With DD-PBE0 on HSE06 geometries, we obtain for Zr on Hf's site next to interstitial Cu in monoclinic HfO2 (P21/c) (charge 0, spin 1/2, about C1 symmetry, nucleus: Cu with 3 O at 1.95 to 2.19 Å, 1 Zr at 2.55 Å and 3 Hf at 2.63 to 2.74 Å, part of the defect, 2.55 Å from the atom with the most spin) (remark: this charge is never the stable one) a spin-up minus spin-down electron count in the atom's Voronoi cell of 0.243 electrons.